| formula | space group | theory | density of states within about 0.4 eV of the Fermi level [states/eV per atom] |
|---|---|---|---|
| orthorhombic IrSi2Ti2 | Immm, #71 | HSE06 | 0.544 |
| rhombohedral CSc2 | R-3m, #166 | SCAN | 0.625 |
| monoclinic InNY2 | C2/m, #12 | LDA | 0.587 |
| tetragonal Au2V5Zr | P-4m2, #115 | WC | 1.317 |